formula	system	method	remark	EB(Cl 2p3/2) (adsorbate-free surface E_vac = 0, calibrated to one experimental line) [eV]
clean α-Al2O3(0001) surface	Cl atom (bonded to Al of the surface) of reacted SiMe2Cl2 (split into C2H6ClSi (on O) and Cl (on Al)), coverage 0.73 per nm²	PBEsol ΔSCF on r2SCAN+rVV10 geometries	its lab check passed, but had no case like this; other products may be lower	203.12
H-terminated Si(100)-(2×1) (one H per dimer atom)	Cl atom (bonded to Mo; Cl-Mo 2.25 Å; one of 2 alike) of intact adsorbed MoOCl4, coverage 0.85 per nm²	PBEsol ΔSCF on r2SCAN+rVV10 geometries	its lab check passed, but had no case like this; partly dissociated, with a bond stretched by over 18%; at best metastable, as a reacted form is lower; a bond of the surface opens; less sure, as electrons probably drifted into a level that the hole pulls down	203.49